Crystal; Space group; Case; Method; Result
MgZrTi2N4; P4/mmm, No. 123; -; DFT (r2SCAN); net spin moment 0.00 μ_B/atom
ordered Mg0.75Hg0.25As4; C2, No. 5; temperature: 300, bands: hse06, carriers: holes, doping: 19; perturbation theory (r2SCAN); high-frequency dielectric constant used as input to AMSET 13.3
GaAlSb2; P-4m2; temperature: 300; r2SCAN+rVV10; c-axis κ_lat at 300 K from first-principles Boltzmann transport (r²SCAN) 39.45 W/m-K
rubidium hyperoxide; I4/mmm, No. 139; -; r2SCAN+rVV10; net spin moment 0.00 μ_B/atom
Ag2ZnSiTe4; I-42m; -; revTPSS; net spin moment 0.00 μ_B/atom
Zr6ON2; Pnnm, No. 58; -; linear response in r2SCAN; electron-phonon coupling strength 0.62
La2Ga3AlN6; P1; -; DFT-PBEsol; "modulus of rigidity 59 GPa; Young's modulus 155 GPa"
VCoSi; P-62m; -; DFT (r2SCAN); formation energy per atom -0.50 eV atom⁻¹
MgMnS2; P-4m2; -; DFT (r2SCAN); formation energy per atom -1.38 eV atom⁻¹
CaIrAl; Pnma, No. 62; -; DFT (r2SCAN); mean atomic volume 19.2 Å³/atom
ordered Sn0.5Ge0.125Si0.375; P-43m, No. 215; -; hybrid DFT (HSE06); calculated energy band gap 0.62 eV
TaMo(1 0 3) slab; P4/nmm, No. 129; -; DFT (r2SCAN); work function 4.34 eV
GaSi4C4N; R3m, No. 160; temperature: 300; Boltzmann equation in r2SCAN; "BTE-calculated mean phonon thermal conductivity κph at 300 K using the r²SCAN functional 169.62 W/m-K; smallest principal value of the lattice thermal conductivity tensor at 300 K calculated with the r²SCAN functional 76.1 W/m-K; r2SCAN Boltzmann-transport lattice thermal conductivity anisotropy (highest/lowest direction) at 300 K 2.84; average phonon linewidth-to-frequency ratio at 300 K from the Boltzmann transport equation with r2SCAN 0.19 %; proportion of κL due to wave-like phonon tunnelling at 300 K (Boltzmann equation, r2SCAN) 0.05 %"
Cu37Ga9Si6; R3m, No. 160; wavelength: 633, thickness: 10; r2SCAN, from the optical spectrum; conduction-electron plasma energy 3.31 eV
CsCuTeS3; P213, No. 198; -; DD-r2SCANH with spin-orbit coupling; DD-r2SCANH minimum direct gap minus fundamental gap 0.06 eV
Si10C9; C222, No. 21; -; DFT (r2SCAN); net spin moment 0.00 μ_B/atom
Ag2Ga2Te3Se; C2, No. 5; -; hybrid DFT (HSE06); calculated energy band gap 1.26 eV
BaCaMgWN4; P21/c, No. 14; -; DFT (r2SCAN); ion-clamped dielectric constant (r²SCAN) 5.41
Y4Tc6RuRh; P-3m1, No. 164; -; DFT (r2SCAN); net spin moment 0.00 μ_B/atom
Mg8Ti3TaCO7N4; P3m1, No. 156; -; DFT (r2SCAN); formation energy per atom -2.37 eV atom⁻¹
LiSc2Zn4Al; P4/mmm, No. 123; -; DFT-PBEsol; mean atomic volume 15.8 Å³/atom
HgGa2S2; C2/m, No. 12; -; r2SCAN+rVV10; "mass density 5.86 g/cc; energy of cohesion 3.14 eV atom⁻¹"
LaBe2B2O6F; Pmn21, No. 31; -; r2SCAN+rVV10; "mass density 4.72 g/cc; formation energy ΔEcp relative to the most competing phases 39 meV/atom; energy of cohesion 6.71 eV atom⁻¹"
LaAcBe2O5; Cc, No. 9; -; DFT (r2SCAN); "ε_inf 4.12; lowest zone-center optical phonon frequency 66 cm^-1; highest zone-centre vibrational frequency including the LO shift 904 cm^-1; average polar-mode frequency ⟨ω⟩ 91 cm^-1"